Simulation summary

formula	theory	remark	adsorption energy from the free atom (negative if bound) [eV]
single Cu atom adsorbed on Zr(0001)	r2SCAN+rVV10	this method missed its lab check on metal adatoms; the slab's magnetism may be an artefact	-3.754
a single Mo adatom on Mo(110) with Pb in a quarter of its top layer	r2SCAN+rVV10	this method missed its lab check on metal adatoms; the adatom is metastable, as it's lower once it enters or rearranges the surface; the added element's arrangement is assumed	-4.009
single adatom of Pd on a one-layer-thick MoS2 sheet	PBEsol	the same calculation in r2SCAN+rVV10 missed its lab check on metal adatoms	-2.782
isolated Ru adatom on Co(0001) covered with 0.25 ML of C	r2SCAN+rVV10	this method missed its lab check on metal adatoms; the adatom is metastable, as it's lower once it enters or rearranges the surface; the added element's arrangement is assumed	-6.705
Cu monomer on bare TaC(100)	rev-vdW-DF2	the same calculation in r2SCAN+rVV10 missed its lab check on metal adatoms	-2.308
lone Ir atom adsorbed on Cu(111) with both in-plane lattice constants expanded by 1.5%	RPBE	the same calculation in r2SCAN+rVV10 missed its lab check on metal adatoms; functionals disagree on its spin	-3.595
single Cu atom adsorbed on Rh(110)	RPBE	the same calculation in r2SCAN+rVV10 missed its lab check on metal adatoms	-3.125
isolated Cu adatom on Cu-doped W(110) (25% substitution in the first layer)	RPBE	the same calculation in r2SCAN+rVV10 missed its lab check on metal adatoms; the added element's arrangement is assumed	-3.120